Within HSE, the (C_Si–Ge_Si) defect complex in quartz (silicon(IV) oxide) in P3221 (charge +1, spin 1/2, about C1 symmetry, nucleus: O with 1 Si at 1.66 Å, with the most spin) is found to have a p-projected spin magnetization within the atom's PAW sphere of 0.720 electrons.

Within HSE, a N_i center in wurtzite aluminium nitride (charge +2, spin 1/2, about C1 symmetry, nucleus: N with 1 N at 1.19 Å and 2 Al at 1.95 to 1.99 Å, part of the defect, 1.19 Å from the atom with the most spin) is found to have a p-projected spin magnetization within the atom's PAW sphere of 0.172 electrons.

An O_i center in monoclinic zirconium(IV) oxide (charge +1, spin 1/2, about C1 symmetry, nucleus: O with 3 Zr at 2.06 to 2.15 Å and 1 O at 2.32 Å, 2.32 Å from the atom with the most spin) was studied in HSE (remark: this charge is never the stable one), where its p-projected spin magnetization within the atom's PAW sphere equals 0.087 electrons.

Within HSE, a C_O center in o-hafnium(IV) oxide in Pca21 (charge +1, spin 1/2, on the O site with 4 Hf at a mean 2.18 Å, about C1 symmetry, nucleus: O with 3 Hf at 2.04 to 2.22 Å, 2.56 Å from the atom with the most spin) (remark: the electron may be partly the host's own) is found to have a p-projected spin magnetization within the atom's PAW sphere of 0.031 electrons.

N on O's site in theta-Al2O3 in C2/m (charge +2, spin 1/2, on the O site with 3 Al at a mean 1.83 Å, about C1 symmetry, nucleus: O with 1 N at 1.38 Å and 2 Al at 1.85 to 2.24 Å, 1.38 Å from the atom with the most spin) was studied in HSE, where its p-projected spin magnetization within the atom's PAW sphere equals 0.155 electrons.

Within HSE, the (N_O–V_In) defect complex in InGaZnO4 (indium gallium zinc oxide) in P2/m (Ga and Zn ordered in rows, charge 0, spin 1, on the In site with 6 O at a mean 2.19 Å and the O site with 1 Ga and 3 In at a mean 2.15 Å, about C1 symmetry, nucleus: O with 1 Zn at 2.02 Å and 3 In at 2.13 to 2.17 Å, 2.97 Å from the atom with the most spin) is found to have a p-projected spin magnetization within the atom's PAW sphere of 0.026 electrons.

A Cu_Hf center in HfZrO4 (hafnium zirconate) in Pc (polar orthorhombic phase, Hf and Zr in alternate (001) planes, charge +1, spin 2, about C1 symmetry, nucleus: O with 2 Zr at 2.11 to 2.23 Å, 1 Hf at 2.21 Å and 1 Cu at 2.22 Å, 2.22 Å from the atom with the most spin) was studied in HSE (remark: this charge is never the stable one; a lower, rearranged state exists), where its p-projected spin magnetization within the atom's PAW sphere equals 0.077 electrons.

B on Ga's site next to a vacancy of Ga in wurtzite GaN in P63mc (charge -1, spin 1, about C1 symmetry, nucleus: N with 1 B at 1.60 Å and 2 Ga at 1.99 to 2.00 Å, with the most spin) was studied in HSE, where its p-projected spin magnetization within the atom's PAW sphere equals 0.550 electrons.

The (N_O–N_O) defect complex in wurtzite zinc monoxide in P63mc (charge -1, spin 1/2, about Cs symmetry, nucleus: O with 4 Zn at 1.96 to 2.02 Å, 3.22 Å from the atom with the most spin, mean of 2 alike) was studied in HSE, where its p-projected spin magnetization within the atom's PAW sphere equals 0.015 electrons.

Within HSE, a Zn_Si center in beta-trisilicon tetranitride (charge -1, spin 1/2, about Cs symmetry, nucleus: N with 3 Si at 1.73 to 1.77 Å, 2.85 Å from the atom with the most spin, mean of 2 alike) is found to have a p-projected spin magnetization within the atom's PAW sphere of 0.052 electrons.

Within HSE, the (V_Ga–V_O) defect complex in beta-gallium sesquioxide in C2/m (charge 0, spin 1/2, on the Ga site with 4 O at a mean 1.84 Å and the O site with 3 Ga at a mean 1.91 Å, about Cs symmetry, nucleus: O with 2 Ga at 1.96 to 1.98 Å, with the most spin) is found to have a p-projected spin magnetization within the atom's PAW sphere of 0.735 electrons.

Within HSE, a B_Si center in sinoite (disilicon dinitride oxide) (charge +1, spin 1, about C1 symmetry, nucleus: N with 1 B at 1.65 Å and 2 Si at 1.80 to 1.82 Å, 2.66 Å from the atom with the most spin) is found to have a p-projected spin magnetization within the atom's PAW sphere of 0.507 electrons.

Within HSE, a N_O center in HfSiO4 (hafnium(IV) silicate) in I41/amd (charge +3, spin 1, about C1 symmetry, nucleus: O with 1 Si at 1.63 Å and 2 Hf at 2.10 to 2.34 Å, 2.69 Å from the atom with the most spin) (remark: this charge is never the stable one; a lower, rearranged state exists) is found to have a p-projected spin magnetization within the atom's PAW sphere of 0.019 electrons.